* Ga2SiO5 [Pnnm, no. 58]: r²SCAN E_f -2.42 eV per atom
* ZnSiAsP [Cc, no. 9]: r²SCAN+rVV10 E_f -0.33 eV per atom
* PaCF [R-3m]: r²SCAN E_f -2.02 eV per atom
* RbNbF6 [R-3]: r²SCAN E_f -3.42 eV per atom